Computed values

* NiMoF6 (R-3, no. 148): DFT-PBEsol stiffness matrix element C44 43.28 GPa, maximum spin magnetic moment on a single atom 1.514 Bohr magnetons, Poisson's ratio from the Hill-averaged bulk and shear moduli 0.170, longitudinal sound velocity vl (polycrystalline) 3.937 km/s, transverse acoustic velocity vT in polycrystalline form 2.482 km/s, Debye temperature from elastic constants 348.6 K